Simulation summary

[PBEsol on r²SCAN+rVV10 geometries] TiO2:Er,H (rutile, 1 Er_Ti + 1 H_i in 16 f.u.), lowest arrangement found, stress-free, space group P1, the ideal rutile cell's axes a ≤ b (remark: not checked against measurements; the rutile cell can't hold a distortion that may lower it): average titanium Born charge along a = 5.96 e, average Born effective charge of Ti along the b axis = 6.05 e, Born effective charge along c averaged over all Ti ions = 7.31 e, average erbium Born charge along a = 4.44 e, average Born effective charge of Er along the b axis = 4.53 e, Born effective charge along c averaged over all Er ions = 4.88 e